scandium lead bismuth oxide ScPb₂BiO₆ (P4/mmm, no. 123) by MACE-MPA-0+D3(BJ) (machine-learned potential) → lowest Γ-point phonon frequency excluding acoustic modes (imaginary reported as negative) -110.7 cm⁻¹